Simulation summary

MACE-MPA-0 (machine-learned potential) predicts that a neutral Ru-on-Ir antisite defect (Ru_Ir) in Ir3 O8 Ru1 (R3̄) (relative to the pure elements, supercell of 24 atoms) has a formation enthalpy of -0.65 eV. AM05 predicts that a neutral Pd-on-La antisite defect (Pd_La) in Ir1 La3 Pd2 Sn3 (P6̄2m) (relative to the pure elements, supercell of 27 atoms) (remark: doubtful: it includes the strain energy of another functional's geometry) has a formation enthalpy of 2.93 eV. PET-OMAD-S (machine-learned potential) gives a neutral V vacancy in Hf2Nb2VC5 (R-3m) (40-atom cell, from the pure elements) a formation enthalpy of 5.19 eV. r²SCAN predicts that a neutral As-on-Ga antisite (site 1 of 6) in Ga8As5Sb3 (Pmm2) (32-atom cell, from the pure elements) has a formation enthalpy of 2.02 eV. rev-vdW-DF2 predicts that neutral interstitial Au (Auᵢ) in Au1 Pd5 Sr8 (I4̄) (relative to the pure elements, supercell of 28 atoms) (remark: doubtful: it includes the strain energy of another functional's geometry) has a formation enthalpy of -0.36 eV. PBEsol gives the neutral In vacancy (V_In) in In2 N1 Ni6 (P4/mmm) (relative to the pure elements, supercell of 36 atoms) a formation enthalpy of 2.19 eV. PET-OMat-S (machine-learned potential) gives a neutral yttrium-on-manganese antisite in YMnCo4 (F-43m, No. 216) (24-atom simulation cell, with respect to the elemental phases) a formation enthalpy of -0.49 eV. SG4 predicts that a neutral C interstitial in Sc2ZrGa9 (P4/mmm) (48-atom cell, from the pure elements) (remark: doubtful: it includes the strain energy of another functional's geometry) has a formation enthalpy of 1.96 eV. PET-OMat-S+D3(BJ) (machine-learned potential) predicts that a neutral Cu-on-Bi antisite defect (Cu_Bi) in Ba1 Bi1 Cu1 Te3 (P1̄) (relative to the pure elements, supercell of 36 atoms) has a formation enthalpy of 1.34 eV. PET-OMat-S (machine-learned potential) predicts that a neutral As-on-Sb antisite defect (As_Sb) (next to 3 Al and 1 In) in Al2 As1 In2 Sb3 (P1) (relative to the pure elements, supercell of 32 atoms) has a formation enthalpy of -0.43 eV. r²SCAN gives a neutral Mo vacancy (3-fold site) in Ta3Mo3Al2C4 (P-3m1) (48-atom cell, from the pure elements) a formation enthalpy of 1.20 eV. r²SCAN predicts that the neutral F vacancy (V_F) (site 1 of 2) in Cd1 F6 Fr2 K1 (I4/m) (relative to the pure elements, supercell of 30 atoms) (remark: doubtful: a label or description may not fit the structure that was computed) has a formation enthalpy of 0.72 eV. PBEsol gives a neutral Mg-on-Zn antisite defect (Mg_Zn) (site 1 of 2) in Cd1 Mg1 O8 Zn6 (P3m1) (relative to the pure elements, supercell of 32 atoms) a formation enthalpy of -2.39 eV. BEEF-vdW gives the neutral Sr vacancy (V_Sr) (site 1 of 2) in Fe2 O9 Sr3 Zr1 (P3̄m1) (relative to the pure elements, supercell of 45 atoms) (remark: doubtful: it includes the strain energy of another functional's geometry) a formation enthalpy of 7.30 eV. r2SCAN+rVV10 predicts that the neutral Pd vacancy (V_Pd) (4-fold site) in Ag1 Au1 O4 Pd2 (P2/m) (relative to the pure elements, supercell of 24 atoms) has a formation enthalpy of 2.75 eV. LDA gives a neutral Mg-on-Sn antisite defect (Mg_Sn) (site 1 of 2) in Mg1 Pb3 Se6 Sn2 (P3m1) (relative to the pure elements, supercell of 36 atoms) (remark: doubtful: it includes the strain energy of another functional's geometry) a formation enthalpy of -1.34 eV.